Simulation summary

CoNi2CuPt (C2); PET-OMat-S (machine-learned potential); Voigt–Reuss–Hill shear modulus 77.95 GPa; VRH-averaged elastic modulus E 205.8 GPa; maximum phonon frequency at Γ (simulation cell) 268.0 cm⁻¹; formation energy referenced to the Imm2 phases of CoNi2Cu2 and CoNi2Pt2 -18.05 meV per atom; isotropic Poisson ratio (VRH) 0.320; longitudinal wave velocity of the polycrystalline aggregate 4.958 km s⁻¹
hexagonal Al3NiPd2Zr3 (P-62m); DFT-LDA; electronic density of states near the Fermi level (within about 0.4 eV) 0.558 states/eV per atom
cubic CdSe (Fm-3m); HSE06 hybrid DFT (remark: doubtful: the average over energy may be far from the value at the Fermi level itself, and can even change the other way); electronic density of states near the Fermi level (within about 0.4 eV) 0.128 states/eV per atom
orthorhombic CrSCl (Pmmn), S_Cl^×, 24-site supercell; vdW-DF2; theoretical largest energy gap near the Fermi level 0.434 eV; theoretical energy of the lowest unoccupied state relative to the highest occupied state 0.434 eV
chalcopyrite AlCuSe2 (I-42d), Sn_Cu, 1 in every 10 substituted; HSE06 hybrid DFT (remark: doubtful); substitution energy 3.4 eV
cubic Pt7Sc (Fm-3m), O_i^×, 32-site supercell; r2SCAN meta-GGA; electronic density of states near the Fermi level (within about 0.4 eV) 0.856 states/eV per atom
orthorhombic Ga4Al2Co5 (Imm2); r2SCAN meta-GGA; theoretical E_g 0.0 eV
orthorhombic PtBa3As4 (Immm), He_i^×, vs. pure elements, 40 atoms/cell; DFT (PBEsol) (remark: doubtful: it relaxed to a cell whose proportions differ from the given one's by over 8%); formation energy 0.4 eV